DFT results

AuCoHf2 (space group P21/m) by HSEsol => calculated band gap Eg 0.00 eV